First-principles data

r2SCAN run on AgInAsCl (space group P3m1), -2% biaxial strain in the (0001) plane finished: mean atomic volume = 27.4 A^3/atom
PBE run on CaMnPb2 (space group I4/mmm), on the lattice of SrMnPb2 finished: N(E) within ~0.2 eV of EF = 0.796 states/eV per atom, spin polarization near the Fermi level = -17.87 %, max. atomic spin moment ms = 3.822 μB